Relaxed structures from a DFT study of cyclo[CH(CH2CH3)CH2CH2CH2CH2] adsorbed on Ir(100)

They can include metastable forms and reference structures, such as a clean host or a free molecule. Learned potentials proposed many of the starting structures, and made any amorphous part.

A slab (C7H14Ir80), relaxed in rev-vdW-DF2 with the first 48 atoms held:
101
Lattice="10.9144 0 0 0 10.9144 0 0 0 25" pbc="T T F"
Ir 0 0 6
Ir 2.729 0 6
Ir 5.457 0 6
Ir 8.186 0 6
Ir 0 2.729 6
Ir 2.729 2.729 6
Ir 5.457 2.729 6
Ir 8.186 2.729 6
Ir 0 5.457 6
Ir 2.729 5.457 6
Ir 5.457 5.457 6
Ir 8.186 5.457 6
Ir 0 8.186 6
Ir 2.729 8.186 6
Ir 5.457 8.186 6
Ir 8.186 8.186 6
Ir 1.364 1.364 7.929
Ir 4.093 1.364 7.929
Ir 6.822 1.364 7.929
Ir 9.55 1.364 7.929
Ir 1.364 4.093 7.929
Ir 4.093 4.093 7.929
Ir 6.822 4.093 7.929
Ir 9.55 4.093 7.929
Ir 1.364 6.822 7.929
Ir 4.093 6.822 7.929
Ir 6.822 6.822 7.929
Ir 9.55 6.822 7.929
Ir 1.364 9.55 7.929
Ir 4.093 9.55 7.929
Ir 6.822 9.55 7.929
Ir 9.55 9.55 7.929
Ir 0 0 9.859
Ir 2.729 0 9.859
Ir 5.457 0 9.859
Ir 8.186 0 9.859
Ir 0 2.729 9.859
Ir 2.729 2.729 9.859
Ir 5.457 2.729 9.859
Ir 8.186 2.729 9.859
Ir 0 5.457 9.859
Ir 2.729 5.457 9.859
Ir 5.457 5.457 9.859
Ir 8.186 5.457 9.859
Ir 0 8.186 9.859
Ir 2.729 8.186 9.859
Ir 5.457 8.186 9.859
Ir 8.186 8.186 9.859
Ir 1.365 1.363 11.821
Ir 4.091 1.362 11.821
Ir 6.822 1.366 11.818
Ir 9.55 1.365 11.818
Ir 1.363 4.091 11.818
Ir 4.095 4.092 11.817
Ir 6.823 4.094 11.819
Ir 9.549 4.094 11.82
Ir 1.363 6.824 11.819
Ir 4.094 6.824 11.819
Ir 6.823 6.82 11.819
Ir 9.549 6.82 11.82
Ir 6.821 9.55 11.818
Ir 9.55 9.549 11.818
Ir 1.365 9.551 11.823
Ir 4.089 9.552 11.826
Ir 5.463 0.002 13.64
Ir 8.185 0 13.639
Ir 10.907 0 13.639
Ir 2.729 2.742 13.648
Ir 5.462 2.728 13.639
Ir 8.186 2.729 13.639
Ir 10.911 2.727 13.64
Ir 0.002 5.457 13.642
Ir 2.729 5.454 13.633
Ir 5.455 5.457 13.642
Ir 8.185 5.457 13.64
Ir 5.465 8.187 13.641
Ir 8.186 8.186 13.639
Ir 10.909 8.187 13.639
Ir 2.729 0.004 13.665
Ir 2.727 8.169 13.654
H 2.776 8.228 15.749
H 2.611 10.904 15.698
H 2.848 2.585 15.916
H 4.968 8.71 16.41
H 4.794 0.157 16.636
H 0.895 9.461 16.658
C 2.841 8.435 16.867
C 2.617 10.829 16.854
H 0.963 1.283 16.984
C 2.771 2.466 17.028
C 4.236 8.998 17.188
C 1.854 9.549 17.196
H 2.617 7.467 17.336
C 4.067 10.537 17.269
C 1.994 1.202 17.371
H 3.802 2.448 17.41
H 2.269 3.37 17.401
H 4.614 8.589 18.137
H 1.629 9.55 18.28
H 4.22 10.894 18.303
H 1.909 1.112 18.471

A slab (C7H14Ir80), relaxed in rev-vdW-DF2 with the first 48 atoms held:
101
Lattice="10.9144 0 0 0 10.9144 0 0 0 25" pbc="T T F"
Ir 0 0 6
Ir 2.729 0 6
Ir 5.457 0 6
Ir 8.186 0 6
Ir 0 2.729 6
Ir 2.729 2.729 6
Ir 5.457 2.729 6
Ir 8.186 2.729 6
Ir 0 5.457 6
Ir 2.729 5.457 6
Ir 5.457 5.457 6
Ir 8.186 5.457 6
Ir 0 8.186 6
Ir 2.729 8.186 6
Ir 5.457 8.186 6
Ir 8.186 8.186 6
Ir 1.364 1.364 7.929
Ir 4.093 1.364 7.929
Ir 6.822 1.364 7.929
Ir 9.55 1.364 7.929
Ir 1.364 4.093 7.929
Ir 4.093 4.093 7.929
Ir 6.822 4.093 7.929
Ir 9.55 4.093 7.929
Ir 1.364 6.822 7.929
Ir 4.093 6.822 7.929
Ir 6.822 6.822 7.929
Ir 9.55 6.822 7.929
Ir 1.364 9.55 7.929
Ir 4.093 9.55 7.929
Ir 6.822 9.55 7.929
Ir 9.55 9.55 7.929
Ir 0 0 9.859
Ir 2.729 0 9.859
Ir 5.457 0 9.859
Ir 8.186 0 9.859
Ir 0 2.729 9.859
Ir 2.729 2.729 9.859
Ir 5.457 2.729 9.859
Ir 8.186 2.729 9.859
Ir 0 5.457 9.859
Ir 2.729 5.457 9.859
Ir 5.457 5.457 9.859
Ir 8.186 5.457 9.859
Ir 0 8.186 9.859
Ir 2.729 8.186 9.859
Ir 5.457 8.186 9.859
Ir 8.186 8.186 9.859
Ir 1.362 1.364 11.821
Ir 4.092 1.362 11.816
Ir 6.825 1.366 11.822
Ir 9.55 1.367 11.827
Ir 1.363 4.093 11.82
Ir 4.093 4.095 11.816
Ir 6.824 4.092 11.821
Ir 9.551 4.091 11.821
Ir 1.366 6.822 11.819
Ir 4.093 6.823 11.82
Ir 6.82 6.822 11.819
Ir 9.551 6.822 11.818
Ir 1.367 9.549 11.819
Ir 4.092 9.548 11.82
Ir 6.819 9.55 11.818
Ir 9.55 9.552 11.818
Ir 2.729 0.001 13.641
Ir 5.457 0.002 13.641
Ir 2.737 2.729 13.635
Ir 5.447 2.727 13.634
Ir -0.001 5.462 13.64
Ir 2.728 5.456 13.641
Ir 5.456 5.457 13.642
Ir 8.19 5.466 13.637
Ir 0 8.186 13.639
Ir 2.729 8.186 13.641
Ir 5.458 8.186 13.641
Ir 8.185 8.186 13.638
Ir 0.002 10.906 13.641
Ir 8.183 10.905 13.642
Ir 0.016 2.734 13.656
Ir 8.173 2.736 13.665
H 8.226 2.738 15.672
H 10.867 2.676 15.793
H 8.263 0.437 16.161
H 6.643 4.752 16.206
H 10.637 0.366 16.27
H 6.132 2.324 16.832
C 8.269 2.533 16.816
C 10.667 2.472 16.893
H 9.518 4.356 16.93
C 8.662 1.058 16.992
C 10.207 1.017 17.058
C 9.477 3.326 17.318
C 6.572 4.405 17.253
H 0.699 2.713 17.397
C 6.901 2.918 17.359
H 5.547 4.61 17.596
H 8.207 0.66 17.914
H 7.26 5.021 17.852
H 10.552 0.608 18.02
H 6.861 2.602 18.419
H 9.429 3.386 18.423
